Calculated properties

At the DFT-HSE06 level, orthorhombic ordered Ba0.5Sr1.5S3 (space group Imm2, orthorhombic) (remark: doubtful: it includes the strain energy of another functional's geometry) shows a mixing energy relative to Ba2S3 and Sr2S3 in the I41md structure of 13.49 meV/atom.